Formula	Space group	Case	Functional	Double donor level (+/2+) above Ev [eV]	Double donor level (+/2+) below Ec [eV]
3C-SiC	F-43m	Fe on Si's site	hybrid DFT (HSE06)	0.15	2.08